{"formula": "K2S3", "sg": "Cmc21", "case": "holes", "xc": "r²SCAN with spin–orbit coupling", "Seebeck coefficient at 900 K and a carrier concentration of 1e+18 cm⁻³ [μV K⁻¹]": 774, "Seebeck coefficient at 900 K and a carrier concentration of 1e+19 cm⁻³ [μV K⁻¹]": 583, "Seebeck coefficient at 900 K and a carrier concentration of 1e+20 cm⁻³ [μV K⁻¹]": 385, "Seebeck coefficient at 900 K and a carrier concentration of 1e+21 cm⁻³ [μV K⁻¹]": 185}
{"formula": "cyclopentadienylzirconium tribromide", "sg": "P-1, #2", "case": "electron transport", "xc": "HSE06 with spin–orbit coupling", "remark": "The electrons are so heavy that they may hop rather than move in bands, which the calculation assumes", "Seebeck coefficient at 900 K and a carrier concentration of 1e+18 cm⁻³ [μV K⁻¹]": -791, "Seebeck coefficient at 900 K and a carrier concentration of 1e+19 cm⁻³ [μV K⁻¹]": -592, "Seebeck coefficient at 900 K and a carrier concentration of 1e+20 cm⁻³ [μV K⁻¹]": -393, "Seebeck coefficient at 900 K and a carrier concentration of 1e+21 cm⁻³ [μV K⁻¹]": -187}
{"formula": "Ag2P2O5F2", "sg": "C2/c, #15", "case": "free holes", "xc": "HSE06 with spin–orbit coupling", "Seebeck coefficient at 900 K and a carrier concentration of 1e+18 cm⁻³ [μV K⁻¹]": 824, "Seebeck coefficient at 900 K and a carrier concentration of 1e+19 cm⁻³ [μV K⁻¹]": 625, "Seebeck coefficient at 900 K and a carrier concentration of 1e+20 cm⁻³ [μV K⁻¹]": 427, "Seebeck coefficient at 900 K and a carrier concentration of 1e+21 cm⁻³ [μV K⁻¹]": 230}
{"formula": "Ba2BiScO6", "sg": "Fm-3m, #225", "case": "electron transport", "xc": "HSE06 with spin–orbit coupling", "Seebeck coefficient at 900 K and a carrier concentration of 1e+18 cm⁻³ [μV K⁻¹]": -672, "Seebeck coefficient at 900 K and a carrier concentration of 1e+19 cm⁻³ [μV K⁻¹]": -474, "Seebeck coefficient at 900 K and a carrier concentration of 1e+20 cm⁻³ [μV K⁻¹]": -280, "Seebeck coefficient at 900 K and a carrier concentration of 1e+21 cm⁻³ [μV K⁻¹]": -110}